Bi2O3 (I-43d, No. 220) by DD-RSH-CAM with spin-orbit coupling -> computed E_gap 4.83 eV; vs experimental value: Bi2O3 (phase not stated): band gap 2.8 eV (n-type)
Cu3Mn3S8 (R-3m, No. 166) by DFT (r2SCAN) -> mean atomic volume 16.9 Å3/atom
Cu5S2Cl3 (C2), (211) surface by DFT (r2SCAN) -> surface energy γ 0.25 J m-2
rutile (TiO2) by r2SCAN with independent particles and HSE06's gap, at long wavelengths -> IPA birefringence Δn(0) in the static limit 0.185, long-wavelength refractive index (IPA) 2.45; vs experimental value: size of the birefringence 0.287 (rutile, visible), refractive index 2.6 (rutile, single crystal, at 1000 nm)